Simulation summary

r2SCAN on r2SCAN+rVV10 geometries run on amorphous SiO2 bearing 4.1 OH groups per square nanometer, C atom (in a molecule with no bond to the surface; bonded to 2 H and 2 C; 1.3 Å below the adsorbate-free surface's top heavy atom) of intact adsorbed BuSH, surface coverage 0.69 nm⁻² (remark: one small patch, and a learned potential made the glass; the surface is metastable, as it has a lower form) finished: C Bader charge (ground state) = 0.04 e, Bader charge on C in the core-hole state, including the charge of the hole = -1.07 e, screening electrons gained by the adsorbate with the core hole (Bader count, which overstates charge transfer) = 0.07